Rb3Ir2H9 (P6_3/mmc) was studied in DFT-r2SCAN, where its shear elastic modulus equals 9 GPa and its elastic modulus (E) equals 24 GPa.